We ran r²SCAN on HSE06 geometries on Mn on Ga's site next to a vacancy of N in wurtzite GaN in P63mc (charge +3, spin 2, about Cs symmetry, nucleus: Ga with 4 N at 1.94 to 1.97 Å, 3.34 Å from the atom with the most spin) and found that its ⁶⁹Ga quadrupolar coupling constant CQ is -6.66 MHz and its N↑ − N↓ in the atom's Voronoi cell is 0.013 electrons.